First-principles data

crystal; space group; method; remark; formation energy referenced to the Pm-3m phases of Co3InN and Co3InC [meV atom⁻¹]
Co6In2CN; Fm-3m; PBEsol+SOC; doubtful: it includes the strain energy of another functional's geometry; 15.08